## gas-phase conversion of SiH2I2 to SiH2ClI via protonolysis by HCl with release of HI
r²SCAN-D4//ωB97X-D3(BJ) results
remark: the same calculation in ωB97M-V missed its lab check on activation energies
activation enthalpy at 298 K (from separated reactants, singlet path): 126.2 kJ/mol

## PF adsorbate on Ru(0001)
optB88-vdW//rev-vdW-DF2 results
remark: the same calculation in rev-vdW-DF2 missed its lab check
formation energy (against HF(g), PH3(g) and H2(g)): -2.62 eV

## YRuGa3 (Pm-3m), geometry optimized at the r²SCAN level
DFT (PBEsol) results
ballistic conductance per area (across the (001) plane): 0.376 ×10¹⁵ S/m²
ballistic conductance per area (across the (110) plane): 0.355 ×10¹⁵ S/m²
ballistic conductance per area (across the (111) plane): 0.355 ×10¹⁵ S/m²

## acac ligand loss from Al(N(CH3)2)2(acac)* to give Al(N(CH3)2)2* and acac* on the Al/Ni termination of NiAl(110), acac: acetylacetonate
RPBE//rev-vdW-DF2 results
remark: this method puts whole depositions too far uphill
reaction energy (each species adsorbed separately): 0.53 eV

## SiMe4 adsorbed on fluorinated monoclinic HfO2(001), with 7.6 bridging F per nm², molecular adsorption, coverage 0.95 nm⁻²
r²SCAN+rVV10 results
remark: not checked against measurements; one of several forms of this termination; the surface is metastable, as it has a lower form
adsorption energy (negative if bound): -0.62 eV

## aqueous oxidation of the Si-C bond of Si(OSiH3)3-CH3 (a cluster model of a low-k organosilicate) by H2O2 with F⁻, nonconcerted oxidation, 3 additional explicit H₂O, 1 M preformed etchant complex
r²SCAN-D4/SMD//B3LYP-D4 results
remark: this method missed its lab check
Gibbs energy barrier at 25 °C (largest rise from the reactants or any minimum reached first): 102.5 kJ/mol
log10 of the Eyring rate per bond in s⁻¹ (25 °C, 1 mol/L of preassociated etchant): -5.2

## amorphous SiO2 with 4.1 OH per nm², reaction O-H* + Si(OMe)4 → O-Si(OMe)3* + MeOH (first ligand exchange), 1.45 nm² cell
r²SCAN+rVV10 results
remark: this method missed its lab check on barriers; a higher saddle may lie on the way; one patch of a glass that a learned potential made
activation barrier (from the adsorbed state): 1.25 eV
transition-state energy (relative to the separated reactants): -0.02 eV
reverse barrier (from the adsorbed products): 0.88 eV

## polar orthorhombic Hf0.5Zr0.5O2 whose cation sites are 3.12% La and 3.12% Ga, with 1.56% of the O sites vacant to compensate, no applied stress, one quasirandom Hf15Zr15LaGaO63 supercell, single-domain homogeneous reversal by way of the T phase (P4_2/nmc)
r²SCAN+rVV10 results
remark: the tetragonal structure is distorted
volume per cation site (at the transition state): 33.91 Å³
calculated band gap (at the transition state): 4.26 eV